First-principles data

At the GGA-PBEsol level, CdCo$_3$O$_4$ (P$\bar{4}$m2, #115) (remark: not the ground state) shows an enthalpy of formation of -0.69 eV per atom. According to rev-vdW-DF2, NaZnSeH (R-3m) (-0.75% biaxial strain in the (11-20) plane) has an atomic volume of 18.6 Å3/atom. At the SevenNet-0 (machine-learned potential) level, CoPb$_2$ (I4/mcm, #140) shows a Voigt–Reuss–Hill shear modulus of 19.33 GPa, an E$_{VRH}$ of 53.13 GPa, a C11 of 96.54 GPa, a C12 of 56.38 GPa, a C13 of 55.97 GPa and a C33 of 104.6 GPa. At the GGA-PBEsol level, MgCN2 (P63/mmc) (+2.25% shear strain between [1-100] and [11-20]) shows a theoretical minimum direct band gap of 3.844 eV. According to r²SCAN, Cd2Mg2S3Te (R3m) has an effective mass of electrons of 0.19 m_e. According to HSE, Zn$_3$CdO$_4$ (Pmmm, #47) has an atomic volume of 10.6 Å3/atom. According to r²SCAN, Y$_3$PS$_2$ (Immm, #71) has a theoretical bandgap of 0.00 eV. At the r²SCAN level, Ta$_2$NbGa$_2$ (P4/mbm, #127) shows a bulk modulus B$_0$ of 193 GPa. At the MS-PBEl level, Ba$_2$SrInO (P4/mmm, #123) shows an enthalpy of formation of -1.24 eV per atom. At the LC-ωPBE level, AlTaO4 (F-43m) (on the lattice of AlVO4) shows a theoretical bandgap of 11.91 eV. According to GW (G0W0 from HSE06), Al3NAs2 (I-4m2) has a theoretical bandgap of 1.35 eV. According to r²SCAN, Ti4WCo3 (P4/mmm) has an a-axis length of 3.035 angstrom, a unit cell dimension c of 11.88 angstrom, a crystal density of 8.381 g/cc and a mean nearest-neighbour distance of 2.589 angstrom.